We ran HSE06 hybrid DFT on AgScSe2 (Pccn, no. 56) and found that its computed minimum direct band gap is 1.72 eV.